- reaction Pt(MeCp)(CH3)* → Pt(CH3)* + (MeCp)* on Si-terminated PtSi(011) (axes b < a < c): RPBE//rev-vdW-DF2 (remark: this method puts whole depositions too far uphill) ΔE of reaction with adsorbates at infinite separation -0.61 eV
- O vacancy near the amorphous SiO2/amorphous InGaZnO4 interface, within a-SiO2, 5.6 Å beyond interface 2, first shell of 2 Si: HSE (remark: one site in one model; one charge is only metastable; not converged with the cell's size; this method missed its lab check; includes rebonding) ΔQ (+2/+1) 18.8 amu^½ Å
- amorphous In-Ga-Zn-O (In:Ga:Zn = 3:1:1), Zn atom (neighbours O at 2.00, 2.03 and 2.04 Å; H at 1.70 Å; nearest metal Zn at 3.08 Å; 1.7 Å from the defect) at an O vacancy holding two H (charge 0; as two H on metals; the missing O was bonded to 1 In and 3 Zn; nearest metals Zn at 1.9 Å, Zn at 2.1 Å, In at 2.1 Å, Zn at 2.8 Å and Zn at 3.3 Å): HSE06 on r²SCAN geometries (remark: such values missed their lab check; a learned potential made the glass) nuclear quadrupole coupling constant C_Q of ⁶⁷Zn -14.9 MHz, ηQ 0.52
- gas-phase reaction NbH5 + H2O → NbH4(OH) + H2: ωB97M(2)//ωB97M-V (remark: not checked against measurements; the reactants first form a complex; the barrier from the reactants' complex may be much higher) one-step enthalpic barrier at 298 K, measured from the isolated reactants -68.8 kJ mol⁻¹
- clean C54-TiSi2(001) surface, reaction H2 → H* + H*, lateral cell area 1.57 nm², under 10 Pa of gas: transition-state theory on rev-vdW-DF2//r²SCAN+rVV10 (remark: r2SCAN+rVV10 missed its lab check on barriers; the slab has a lower form) Arrhenius activation energy of the surface reaction starting from the adsorbed state at 250 °C 0.31 eV, base-10 logarithm of the unimolecular rate constant from the adsorbed state in s⁻¹ at 250 °C 9.5, log10 of the backward rate constant (s⁻¹) at 250 °C 9.2, log10 of the reactive uptake coefficient at 250 °C -2.4
- HfZrO4 (Pc), missing oxygen atom (v(O)), polar orthorhombic phase, Hf and Zr in alternate (001) planes, charge +1, spin 1/2, on the O site with 1 Hf and 2 Zr at a mean 2.11 Å, about C1 symmetry, nucleus: Hf with 7 O at 2.04 to 2.27 Å, 6.48 Å from the atom with the most spin: PBEsol on HSE06 geometries spin density integrated over the atom's Voronoi cell 0.005 electrons
- AlAs, boron interstitial defect (B(i)), at the chemical-potential limit giving the lowest formation energy, Δμ(B) = -0.05 eV (elemental reference): r²SCAN with HSE06 band edges (remark: a lower state may be missing; not checked against measurements) defect formation energy of the +2 charge state for EF at the valence band edge 3.10 eV, defect formation energy of the +1 charge state for EF at the valence band edge 3.32 eV, defect formation energy of the 0 charge state for EF at the valence band edge 4.63 eV, defect formation energy of the -1 charge state for EF at the valence band edge 6.28 eV, defect formation energy with EF halfway between the VBM and CBM 4.37 eV
- clean Mo(110), O atom (bonded to C, and to 2 Mo of the surface) of intact adsorbed HCOOH, at a coverage of 0.89/nm²: PBEsol ΔSCF on r²SCAN+rVV10 geometries (remark: not checked against measurements) O 1s core-electron binding energy shift (ΔCEBE) relative to O bound to C in an isolated HCOOH molecule once the adsorbate-free substrate's work function is added -2.68 eV